DFT results

formula; symmetry; system; method; remark; incompressibility [GPa]; measured
Zr2SrBaO6; Amm2; -; rigid-ion Morse (force field); doubtful; 181; -
Te; Pm-3m; -; PBE+D3; -; 56; Te (P3121): bulk modulus 23 GPa (298 K, isothermal)
Ge3Sn; Cm; -; DFT-PBE; -; 51; -
GaSr2SbO6; P4/mmm; at the lattice parameters of Ba2GaSbO6; DFT-r2SCAN; -; 114; -